N diffusion along the coincidence interface of Cu(111) with Ti(0001), matched at 4:3 surface cells, rotated by 30°, Ti strained by -0.6% and -0.6%
functional: DFT-PBEsol
remark: the same calculation in r2SCAN missed its lab check; an idealized interface; the defect probably lies lower away from the interface
migration barrier of the interstitial N (along [-101]): 0.13 eV
migration barrier of the interstitial N (along [1-21]): 0.13 eV

N diffusion along the Σ11 (113)[1-10] symmetric tilt grain boundary in bcc Mo
functional: RPBE
remark: the same calculation in r2SCAN missed its lab check
migration barrier of the interstitial N (along [1-10]): 1.16 eV
migration barrier of the interstitial N (along [33-2]): 2.98 eV